First-principles data

The band of the O-H stretch of hydrogen-bonded OH bonded to Si (one mode per cell) at the reacting site before the step B-O-H* + Hf(NMe2)4 → B-O-Hf(NMe2)3* + HNMe2 (earlier: BCl3 binds at O-H and loses Cl as HCl, then H2O replaces the grafted group's Cl with OH, releasing HCl (twice)) on Q³ α-cristobalite SiO2(101) surface (4.9 SiOH nm⁻²) (cell area 1.6 nm²) was studied in DFT (PBEsol), where its mean length of the bonds involved in the stretch equals 0.987 Å.
Within ωB97M-V/SMD//B3LYP-D4, the transformation of H3PO4 + AlCl2(AsH2)(H2O) into P(O)(OH)2(OAlCl2(H2O)) + AsH3 with H2O as the solvent (undissociated species, c = 1 mol/L, pure H2O as implicit solvent only) (remark: checked against only a few measurements) is found to have a Gibbs free energy change for the reaction at 25 °C of -111.1 kJ/mol and a reaction energy (electronic, no ZPE or thermal corrections) of -115.8 kJ/mol.